DFT results

A Ga atom (bonded to 4 O; 2.81 Å from the defect) at interstitial H (charge -1; as H on metal; nearest metals In at 1.9 Å, In at 2.0 Å, Ga at 2.8 Å, In at 3.0 Å and In at 3.1 Å) in a-In–Ga–Zn–O with cation ratio In:Ga:Zn = 4:1:1 was studied in r²SCAN (remark: not checked against measurements; a learned potential made the glass; usually not the lowest form at this charge; without the cell's charged background, about 0.2 eV higher per unit of positive charge; with the core hole its sign may differ), where its ΔE_B(Ga 1s, initial state) with respect to the pristine-film Ga average equals -0.19 eV and its Ga 1s binding energy shift in the initial-state approximation, relative to the same atom without the defect equals -0.08 eV.

The reaction H* + H* → H2(g) (recombinative desorption) with one atom from each of two neighbouring top atoms that aren't dimerised (SiH-H and GeH-H) on H-terminated Si(001)-(2×1) (A = 2.36 nm² per surface cell) was studied in transition-state theory on RPBE//r2SCAN+rVV10 (remark: r2SCAN+rVV10 missed its lab check on barriers; a lower path may exist), where its log10[k(400 °C)/s⁻¹] equals -2.9, its log10[k(600 °C)/s⁻¹] equals 0.9, its log10[k(800 °C)/s⁻¹] equals 3.3 and its log10[k(1000 °C)/s⁻¹] equals 4.9.

the Al_Si substitution in the TiN(001)/amorphous SiO₂/TiN(001) sandwich containing 1.7 extra O per nm² (2.1 angstrom from the electrode's outer atomic plane at interface no. 1, bonding partners 1 N and 3 O, 8.6×10¹³ per square centimetre) was studied in LAK (remark: one site in one model; not checked against measurements), where its formation energy at the electrode's Fermi level (against fcc Al and Si) equals -1.66 eV.

gaseous MoF5(NHMe) (name: pentafluoro(methylamido)molybdenum) was studied in r2SCAN-D4//ωB97X-D3(BJ) (remark: not checked against measurements; the ion is at best metastable), where its adiabatic ionization potential equals 9.52 eV.

Within HSE06 on r2SCAN geometries, a Ga atom (bonded to 4 O; to 5 O without the defect; 2.90 Å from the defect) at an O vacancy holding one H (charge -1; as H on metal; the missing O was bonded to 1 In and 2 Ga; nearest metals In at 1.6 Å, Ga at 1.7 Å, Ga at 2.0 Å, Zn at 3.4 Å and In at 3.8 Å) in a-In–Ga–Zn–O with cation ratio In:Ga:Zn = 1:2:1 (remark: such values missed their lab check; a learned potential made the glass; metals trap two of the electrons, and in HSE06 such forms are almost never as stable as charge +1) is found to have a nuclear quadrupole coupling constant C_Q of ⁷¹Ga of -23.8 MHz.

HF adsorbed on bare monoclinic WO3(001) (coverage 0.92 per nm², intact) was studied in RPBE-D3//r2SCAN+rVV10 (remark: not checked against measurements), where its energy of adsorption, negative when adsorption is favorable equals -0.37 eV.

Within GGA-PBEsol, substitutional Ta on the Mo site at the 1/2⟨111⟩ 71° mixed dislocation in molybdenum (Im3̄m, No. 229) (slip vector 1/2⟨111⟩ on (110), line sense along ⟨111⟩, one defect per 8.1 Å of dislocation length) (remark: the same calculation in r2SCAN missed its lab check in other metals) is found to have a binding energy to the dislocation (positive = attractive) of 0.17 eV.

Within r2SCAN+rVV10, a polar o-phase (Pca21) Hf₀.₅Zr₀.₅O₂ (011) film with 8 layers of metal ions and vacuum on both sides (P ∥ c, alternating Hf/Zr planes, 1 HF(ads)/37 Å² on each face) (remark: not checked against measurements; it may have no barrier to the lower form; only metastable) is found to have a mean nearest-neighbor cation–anion distance in cation layer 1 from the polarization's positive face of 2.080 angstrom, a mean nearest-neighbor cation–anion distance in cation layer 2 from the polarization's positive face of 2.147 angstrom, a mean nearest-neighbor cation–anion distance in cation layer 3 from the polarization's positive face of 2.119 angstrom, a mean nearest-neighbor cation–anion distance in cation layer 4 from the polarization's positive face of 2.127 angstrom, a mean nearest-neighbor cation–anion distance in cation layer 5 from the polarization's positive face of 2.118 angstrom and a mean nearest-neighbor cation–anion distance in cation layer 6 from the polarization's positive face of 2.127 angstrom.

Within r2SCAN+SOC + Boltzmann transport with a constant mean free path, tetragonal WSi2 (I4/mmm) (r2SCAN structure) (remark: the same calculation in r2SCAN missed its lab check) is found to have an ordinary low-field Hall coefficient R_H for B ∥ a at 295 K (negative for electrons) of -12.2 ×10⁻¹⁰ m³/C, an ordinary Hall coefficient R_0 in the low-field limit (T = 295 K, H ∥ c, negative for electrons) of 33.3 ×10⁻¹⁰ m³/C and a directionally averaged low-field Hall coefficient R_0 at T = 295 K of 2.99 ×10⁻¹⁰ m³/C.

hafnium tin carbide MAX phase (crystal structure from r2SCAN) was studied in r2SCAN+SOC, where its average Fermi velocity equals 7.53 ×10⁵ m/s.

The reaction [C2H5O]* + HfCp2Me2 → Me* + [C2H5O]Hf(C5H5)2Me (HfCp2Me2 = bis(cyclopentadienyl)dimethylhafnium) at a full inhibitor layer of ethanol (bound by EtOH → C2H5O* + ½ H2; 6.7 per nm²) on bare W(110) (1.48 nm² cell, gas at 10 Pa) was studied in transition-state theory on rev-vdW-DF2//r2SCAN+rVV10 (remark: not checked against measurements; a higher saddle may lie on the way; an inhibitor lifts off the surface, over an unknown barrier; from a constrained structure, not a true saddle; includes a rearrangement of the surface; the top may be a constrained point on the way into the layer; with estimated vibrations), where its Arrhenius E_a of the reaction from the adsorbed state at 250 °C equals 2.35 eV, its decadic logarithm of the rate coefficient in s⁻¹ for reaction out of the adsorbed state at 250 °C equals -12.7, its log10 of the reverse rate constant in s⁻¹ at 250 °C equals -7.3 and its log10 of the fraction of impinging molecules that react at 250 °C equals -26.4.

Within r2SCAN + dilute-defect thermodynamics with r2SCAN vibrations, nickel on the silicon site in trinickel silicide (Pm3̄m, No. 221) (remark: not checked against measurements; uses lower magnetic states in which it wasn't relaxed) is found to have a log10 of the equilibrium defect site fraction (per lattice site) at 400 °C, on-stoichiometry of -7.0, a lg c_d at thermal equilibrium, 400 °C, +0.2 at.% Ni off stoichiometry, c_d per lattice site of -2.7 and a lg c_d at thermal equilibrium, 400 °C, +0.2 at.% Si off stoichiometry, c_d per lattice site of -11.3.

Within r2SCAN+rVV10//rev-vdW-DF2, PH* on Si-terminated CoSi₂(111) (remark: the same calculation in rev-vdW-DF2 missed its lab check) is found to have a formation energy relative to PH₃(g) and H₂(g) of -1.02 eV.

An ordered monolayer of the phosphonic acid C12H27O3P (R-PO(OH)2 → RPO3H* + H*, R = dodecyl, H* on a surface anion) on bare (1̄11) surface of the monoclinic polymorph of HfO₂ (grafting density 2.29 molecules/nm², 1 per simulation cell) was studied in r2SCAN+rVV10 on rev-vdW-DF2 geometries (remark: this kind of calculation missed its lab check; such changes were mostly too negative; protons moved, so the layer isn't quite the equation's product), where its work function shift relative to the uncoated surface, from the vacuum potential step in the absence of band bending equals -1.27 eV.

Within LAK on r2SCAN geometries, a Ga atom (bonded to 4 O; 3.79 Å from the defect) at an O vacancy (charge 0; the missing O was bonded to 1 In and 2 Zn; nearest metals Zn at 1.9 Å, In at 1.9 Å, Zn at 2.3 Å, Ga at 2.8 Å and Ga at 3.0 Å) in amorphous InGaZnO₄ (remark: such values missed their lab check; a learned potential made the glass) is found to have a nuclear quadrupole coupling constant C_Q of ⁷¹Ga of 10.9 MHz.

Within RPBE on r2SCAN geometries, the recoil ejection of Si(OH) from the surface of OH/NH-terminated β-Si₃N₄(0001) (6.0 and 6.0 nm⁻², respectively) (Si(OH) launched as a whole along the outward normal, its Si having 3 bonds to surface N and lying 1.31 Å below the outermost atom, 1.50 nm² surface cell, T = 0 K) (remark: not checked against measurements) is found to have a frozen-fragment dissociation energy for loss of neutral Si(OH) of 11.74 eV.

the Zr-Ni-Bi compound ZrNiBi (F4̄3m, No. 216) (crystal structure from r2SCAN) was studied in LAK, where its average Fermi velocity equals 4.82 ×10⁵ m/s.

the Langmuir–Hinshelwood step cyclo[CCH₂CH₂CHCCH₂CH₂CH](a) + O(a) → cyclo[CCH₂CH₂CHCCHCH₂CH](a) + OH(a) over Ir(111) was studied in harmonic transition-state theory on RPBE//rev-vdW-DF2, where its log10(k_f/s⁻¹) at 200 °C, per site at unit coverages equals 1.1, its log10(k_f/s⁻¹) at 300 °C, per site at unit coverages equals 3.2, its log10(k_f/s⁻¹) at 400 °C, per site at unit coverages equals 4.7 and its log10(k_rev/s⁻¹) at 300 °C, per site at unit coverages equals 2.2.

the splitting of SiH₃SiH₂SiH₂* into SiH₂SiH₂* and SiH₃* on the NbSi₂(101̄2) surface with silicon as the outermost layer was studied in harmonic transition-state theory on RPBE//rev-vdW-DF2, where its log10 of the forward rate constant in s⁻¹ at 200 °C equals 10.2, its log10 of the forward rate constant in s⁻¹ at 300 °C equals 10.6 and its log10 of the forward rate constant in s⁻¹ at 400 °C equals 10.9.

Within transition-state theory on ωB97M-V//r2SCAN+rVV10, the reaction O-[C4H12NSi]* + Ru(EtCp)(dmpd) → O-Ru(EtCp)* + [C4H12NSi]dmpd (Ru(EtCp)(dmpd) = (2,4-dimethylpentadienyl)(ethylcyclopentadienyl)ruthenium) at a full inhibitor layer of bis(dimethylamino)dimethylsilane (bound by SiMe2(NMe2)2 + H* → SiC4H12N* + C2H7N; 2.1 per nm²), less one molecule per cell, on amorphous SiO₂ film surface with an areal OH density of 4.1/nm² (supercell area 1.45 nm², p_gas = 10 Pa) (remark: not checked against measurements; from a constrained structure, not a true saddle; one patch of a glass that a learned potential made; the reference layer relaxed to a lower form; the slab has a lower form; with estimated vibrations) is found to have a decadic logarithm of the rate coefficient in s⁻¹ for reaction out of the adsorbed state at 250 °C of -22.7.

solid Al(C12H22N3)(Me)2 (C12H22N3 has SMILES CN(C)Cc1ccc(CNC(C)(C)C)[n-]1) (molecular crystal, space group P21/c, 4 formula units per primitive cell) was studied in rev-vdW-DF2, where its calculated density equals 1.122 g/cc and its unit-cell length along the unique axis equals 11.022 angstrom.

wurtzite Al0.75Sc0.25N with Y on 2.08% of the cation sites (stress-free, one quasi-random Al35Sc12YN48 cell, uniform polarization reversal through the layered hexagonal structure) was studied in GGA-PBEsol (remark: not checked against measurements), where its polarization switching barrier equals 89.4 meV per formula unit and its end-point energy difference of the switching path (final minus initial) at fixed dopant arrangement equals 7.3 meV per formula unit.

Within PBEsol on HSE06 geometries, nitrogen on the gallium site in wurtzite gallium(III) nitride (P6₃mc, No. 186) (charge -1, spin 1/2, about Cs symmetry, nucleus: N with 2 N at 1.46 Å, part of the defect and with the most spin) is found to have a ¹⁴N isotropic hyperfine coupling constant of 30.1 MHz, a ¹⁴N anisotropic hyperfine constant b (A∥ = a + 2b) of 34.0 MHz, a ¹⁴N quadrupole coupling constant e²qQ/h of 4.41 MHz and a spin-up minus spin-down electron count in the atom's Voronoi cell of 0.597 electrons.

Within harmonic transition-state theory on r2SCAN+rVV10//rev-vdW-DF2, the Al–I scission reaction Al(C5H7O2)I2* → Al(C5H7O2)I* + I* (C5H7O2 = acac) on Al/Rh-terminated RhAl(110) (acac: acetylacetonate) (remark: the same calculation in rev-vdW-DF2 missed its lab check on barriers; a pose with a barely broken bond is lower; the barrier may be too low, as DFT didn't follow the whole path) is found to have a log10(k_rev/s⁻¹) at 300 °C, per site at unit coverages of 10.7.

Within DD-RSH-CAM, tantalum at an interstitial site in zinc-blende GeSi (F4̄3m, No. 216) (remark: a lower state may be missing; this method missed its lab check on levels) is found to have a zero-phonon line for electron capture in charge state +1 of 0.56 eV, a lattice reorganization energy λ (e⁻ capture, initial q = +1) of 0.13 eV, an average phonon energy ⟨ħω⟩ for electron trapping at a defect of charge +1 of 26 meV, a lower limit of the Huang-Rhys parameter for electron capture at q = +1 of 4.9, a classical energy barrier to non-radiative electron capture by the defect in charge state +1 of 0.36 eV and a peak photon energy emitted if electron capture by the +1 charge state is radiative of 0.43 eV.

Fe diffusion along the Σ5 (210)[001] symmetric tilt grain boundary in fcc Cu was studied in r²SCAN (remark: this method missed its lab check), where its relative stability of substitutional Fe (energy above the lowest-energy Fe state there) equals 0.00 eV, its energy of the Fe_Cu–V_Cu pair relative to the most stable Fe state there equals 0.35 eV and its E(Fe interstitial or interstitialcy) − E(most stable Fe state there) equals 0.18 eV.

Within HSE, polar orthorhombic (Pca2_1) Hf₀.₅Zr₀.₅O₂, Y on 3.12% of cation sites, Sc on 3.12% of cation sites, compensating O vacancies on 1.56% of O sites (stress-free, one Hf₁₅Zr₁₅YScO₆₃ SQS, monodomain, 1 = long axis, 3 = polarization direction with fluorite as the nonpolar reference) (remark: not checked against measurements) is found to have a piezoelectric strain constant d33 of -1.4 pm/V, a piezoelectric strain constant d31 of -3.5 pm/V, a piezoelectric strain constant d32 of -1.8 pm/V, a piezoelectric strain constant d15 of -3.3 pm/V, a piezoelectric strain constant d24 of 6.7 pm/V and a d33,f (clamped film, along c) of -2.92 pm/V.

An O atom (bonded to 2 Zr at 1.99 to 2.01 Å and 1 Ti at 2.05 Å; 2.0 Å into the monoclinic ZrO2(010) from the electrode's outer plane) in a stack of monoclinic ZrO2(010) between TiN(001) electrodes was studied in r²SCAN (remark: one small model of the interface; the stack has a lower, rebuilt form; the stack's own moments are left out), where its topological (Bader) charge of O in the ground state equals -1.31 e and its occupancy gain of the atom carrying the core hole (states within about ±1 eV of E_F) equals -0.01.

Within PBEsol on rescaled r2SCAN geometries, nickel disilicide (Fm3̄m, No. 225) (remark: not checked against measurements) is found to have a ballistic conductance per cross-sectional area of the bulk crystal for [11̄0] transport at 300 K of 0.584 ×10¹⁵ S/m².

A surface O atom (bonded to 3 Ru, and to Mo of the adsorbate; level with the adsorbate-free surface's top heavy atom) beside intact adsorbed MoCl5 on O(2×2)/Ru(0001) surface with hcp-site O at 1/4 ML coverage (adsorbed at an areal density of 0.99/nm²) was studied in PBEsol ΔSCF on r2SCAN+rVV10 geometries (remark: its lab check passed, but had no case like this; at best metastable, as a reacted form is lower), where its E_B(O 1s) (E_F = 0, calibrated to one experimental line) equals 531.22 eV.

Within binary-encounter-Bethe (BEB) theory on Hartree-Fock orbitals with an ωB97M-V threshold, gaseous Ni(CO)2 (name: dicarbonylnickel) (remark: not checked against measurements; its ionization threshold is unsure; Hartree-Fock's electronic state may differ from DFT's) is found to have a maximum total ionisation cross section by electron impact of 8.68 Å² and an electron ionization (EI) cross-section peak energy of 111 eV.

Within r2SCAN+rVV10//rev-vdW-DF2, the reaction Ir(EtCp)(cod)* + H* → Ir(cod)* + EtCpH* on Si-terminated IrSi(011) (axes b < a < c) (EtCpH: 1-ethylcyclopentadiene, cod: 1,5-cyclooctadiene) (remark: this method puts whole depositions too far uphill) is found to have a reaction energy for separately adsorbed reactants and products of -2.65 eV.